First-principles data

crystal & symmetry & system & theory & remark & result \\
\hline
α-quartz SiO2 & P3221 & Os on Si's site, in its lowest form at each charge & HSE06 & the spin is unsure; not checked against measurements & change in defect formation energy at -1.5% volumetric strain under hydrostatic deformation, charge state 0 28 meV; change in defect formation energy at +1.5% volumetric strain under hydrostatic deformation, charge state 0 -23 meV; strain-induced shift in formation energy under -2% in-plane biaxial strain on (001), charge state q = 0 10 meV; strain-induced shift in formation energy under +2% in-plane biaxial strain on (001), charge state q = 0 1 meV; strain-induced shift in formation energy for the lowest-energy defect orientation, uniaxial stress along [100], -1% strain, q = 0 -27 meV; strain-induced shift in formation energy for the lowest-energy defect orientation, uniaxial stress along [100], +1% strain, q = 0 -18 meV \\
4H-silicon carbide & - & As on the Si site adjacent to F on the C site, in its lowest form at each charge & HSE06 & not checked against measurements & ΔE$_{form}$ at ε$_{vol}$ = -1.5% (hydrostatic), q = +2, E$_{F}$ at VBM 159 meV; ΔE$_{form}$ at ε$_{vol}$ = +1.5% (hydrostatic), q = +2, E$_{F}$ at VBM -159 meV; E$_{form}$(ε$_{biax}$ = +2%) − E$_{form}$(ε$_{biax}$ = 0), (001) plane, q = +2, E$_{F}$ = E$_{V}$ -298 meV; change in defect formation energy at -1% strain under uniaxial stress along [100] for charge state +2, most favorable orientation, Fermi level at the VBM 144 meV; change in defect formation energy at +1% strain under uniaxial stress along [100] for charge state +2, most favorable orientation, Fermi level at the VBM -71 meV \\
monoclinic hafnium oxide & - & Si on the Hf site, in its lowest form at each charge & HSE06 & the supercell may bias an open shell's anisotropy; not checked against measurements & ΔE$_{form}$ at ε$_{vol}$ = -1.5% (hydrostatic), q = +1, E$_{F}$ at VBM -86 meV; ΔE$_{form}$ at ε$_{vol}$ = +1.5% (hydrostatic), q = +1, E$_{F}$ at VBM 47 meV; E$_{form}$(ε$_{biax}$ = -2%) − E$_{form}$(ε$_{biax}$ = 0), (001) plane, q = +1, E$_{F}$ = E$_{V}$ -601 meV; E$_{form}$(ε$_{biax}$ = +2%) − E$_{form}$(ε$_{biax}$ = 0), (001) plane, q = +1, E$_{F}$ = E$_{V}$ 230 meV; change in defect formation energy at -1% strain under uniaxial stress along [100], charge state +1, Fermi level at the VBM -84 meV; change in defect formation energy at +1% strain under uniaxial stress along [100], charge state +1, Fermi level at the VBM 75 meV \\
monoclinic gallium oxide & - & Co on the Ga site, in its lowest form at each charge & HSE06 & the spin is unsure; a doubtful electronic state; not checked against measurements & change in defect formation energy at -1.5% volumetric strain under hydrostatic deformation, charge state 0 -73 meV; change in defect formation energy at +1.5% volumetric strain under hydrostatic deformation, charge state 0 60 meV; strain-induced shift in formation energy under -2% in-plane biaxial strain on (001), charge state q = 0 -147 meV; strain-induced shift in formation energy under +2% in-plane biaxial strain on (001), charge state q = 0 116 meV; ΔE^f (q = 0, σ ∥ [100], ε = -1%) -17 meV; ΔE^f (q = 0, σ ∥ [100], ε = +1%) 9 meV \\